DFT results

Task: estimate the SCAN result for SrPb$_{3}$O$_{4}$ in Pm$\bar{3}$m.
Answer: volume 17.5 Å³/atom

Task: estimate the r2SCAN result for a (010) slab of Zr$_{5}$In in Cmmm (film thickness 13.6 Å).
Answer: surface energy 1.79 J/m2